We ran r2SCAN+rVV10 on ZrY2Cs2Se6 [C2/m] and found that its bulk modulus B0 is 34 GPa.
We ran r2SCAN on Pt2RhMg3Y3 [P-62m] and found that its bulk modulus B0 is 89 GPa.
When stibioclaudetite (SbAsO3) [P21/c] is calculated with r2SCAN+rVV10, the bulk modulus B0 is 24 GPa.
We ran r2SCAN on PdRuNb2 [P4/mmm] and found that its bulk modulus B0 is 211 GPa.
When IrRuMg4La2 [Amm2] is calculated with r2SCAN, the bulk modulus B0 is 56 GPa.
When MoWNbTa [F-43m] is calculated with r2SCAN, the bulk modulus B0 is 241 GPa.
When Ba2LaGeS5 [Cmc21] is calculated with r2SCAN+rVV10, the bulk modulus B0 is 43 GPa.
When Al3Na7O8 [P-1] is calculated with r2SCAN, the bulk modulus B0 is 68 GPa.
When SnAuMg2 [P4/mmm] is calculated with r2SCAN, the bulk modulus B0 is 61 GPa.
We ran r2SCAN+rVV10 on ScLaBa3S6 [R-3c] and found that its bulk modulus B0 is 54 GPa.
We ran r2SCAN+U on HfMnO3 [R-3] and found that its bulk modulus B0 is 161 GPa.
We ran r2SCAN on VCrS3 [P21/m] and found that its bulk modulus B0 is 71 GPa.
We ran r2SCAN+rVV10 on AlBiBr6 [P-1] and found that its bulk modulus B0 is 13 GPa.
When SnAlCu6 [Pmm2] is calculated with r2SCAN, the bulk modulus B0 is 138 GPa.
When TiMn2Se6 [C2/m] is calculated with r2SCAN+rVV10, the bulk modulus B0 is 33 GPa.
When Pt2PdNi [P4/mmm] is calculated with r2SCAN, the bulk modulus B0 is 230 GPa.